{"formula": "ScAlN2", "sg": "R-3m", "xc": "HSE06 hybrid DFT", "calculated minimum direct energy gap [eV]": 3.871}
{"formula": "As4Se5", "sg": "P2_1/m, #11", "case": "using the As4S5 cell parameters", "xc": "HISS+SOC", "calculated minimum direct energy gap [eV]": 1.773}
{"formula": "Li3POSe3", "sg": "Cm, #8", "xc": "DD-PBE0", "calculated minimum direct energy gap [eV]": 4.103}
{"formula": "Y3GaInN5", "sg": "Imm2, #44", "xc": "vdW-DF3-opt2", "calculated minimum direct energy gap [eV]": 0.558}
{"formula": "SiC", "sg": "P42/mnm", "case": "+1.6% biaxial strain in the (001) plane, other dimensions held", "experiment": "unstrained SiC (3C, F-43m): smallest direct gap = 6.0 eV (298 K)", "xc": "SCAN", "calculated minimum direct energy gap [eV]": 3.452}
{"formula": "MgHgZnSe3", "sg": "P3m1, #156", "case": "ε_biax = -3% in the (11-20) plane", "xc": "AM05", "calculated minimum direct energy gap [eV]": 0.266}
{"formula": "Ba6HfO8", "sg": "Fm-3m", "xc": "DSH+SOC", "calculated minimum direct energy gap [eV]": 5.164}
{"formula": "KLaZr2O6", "sg": "Imm2, #44", "xc": "DFT (PBEsol)", "calculated minimum direct energy gap [eV]": 3.725}